r2SCAN run on triclinic Bi16Ti15RuO56 [#2] (remark: the magnetic order is undecided) finished: largest atomic moment = 1.13 μB, magnetisation = 0.02 T
r²SCAN+rVV10 run on tetragonal CuHg2BS4 [#121] finished: density = 6.53 g/cm³, energy above competing phases = 78 meV/atom, cohesive energy = 3.30 eV/atom
HSE06 run on orthorhombic Mg5ZnN4 [#59] finished: volume = 12.1 Å³/atom
r²SCANh run on rhombohedral Ca8In15AsO32 [#166], NM calculation finished: calculated band gap = 2.06 eV